Computed values

Crystal & Symmetry & System & Theory & Remark & Result \\
\hline
NiCuAl₂ & P4/mmm, #123 & neutral Al on the Ni site (AlNi), 32-atom supercell & GGA-PBE & - & average displacement of first-nearest-neighbor atoms away from the defect site 0.111 Å; maximum host-atom displacement 0.112 Å \\
defect chalcopyrite CdIn₂Te₄ & - & neutral Li in an interstitial position (Liᵢ), 35-site supercell, all Δμ = 0 relative to the elemental phases & RPBE & doubtful: it includes the strain energy of another functional's geometry & defect formation energy -0.41 eV \\
WSSe & R3m, #160 & two-dimensional (2D) nanosheet, number of layers: 2 & optB86b-vdW & doubtful & E_vac − E_CBM 4.73 eV \\
Mg₂CdO₃(101̄0) slab & P3̄m1, #164 & film 10.6 angstroms in thickness & r²SCAN & - & WF 3.67 eV \\
WMo3Se8 & Pmm2 & neutral Se vacancy (site 2 of 4), 24-atom cell & HSE06@PBE & - & calculated largest energy gap near the Fermi level 0.775 eV; calculated energy separation between the highest filled and lowest empty states 0.775 eV \\
Li₅PCl₂ & P2/m, #10 & - & HSE06@PBE & - & calculated largest energy gap near the Fermi level 2.390 eV; calculated energy separation between the highest filled and lowest empty states 2.390 eV \\
ZrTiSi2 & P21/m & (100) surface, 10.3 Å film & r²SCAN & - & WF 3.56 eV \\
Na₆O₂BrCl & Fm3̄m, #225 & Se atom occupying a Cl lattice site (SeCl), 1/4 substitution & GGA-PBEsol & - & calculated largest energy gap near the Fermi level 2.029 eV; calculated energy separation between the highest filled and lowest empty states 0.000 eV \\